DFT results

triclinic C10H12AgN7O3 [P-1] / r²SCAN with spin–orbit coupling / spin-orbit-induced spin splitting in the valence band 0.00 meV / valence-band linear Rashba/Dresselhaus spin-splitting coefficient 0.00 eV Å / spin splitting of the conduction band 0.00 meV / linear spin-splitting coefficient of the conduction band 0.00 eV Å
rhombohedral La3Mg2Sb3O14 [R-3m] / r²SCAN shifted to the HSE06 gap / lowest photon energy with direct absorption coefficient α_dir ≥ 1 μm⁻¹ 4.88 eV / calculated absorption onset relative to the band gap 0.25 eV / lowest photon energy with direct absorption coefficient α_dir ≥ 10 μm⁻¹ 5.64 eV / absorption coefficient at 589 nm from direct transitions 0.00 per μm / photovoltaic efficiency limit of a 0.5 μm film from direct optical transitions 0.0 %
trigonal ZnGeF6 [P-31c] / HSE06 / calculated energy band gap 7.18 eV
delafossite CuAlO2 [R-3m] / HSE06 / calculated energy band gap 3.49 eV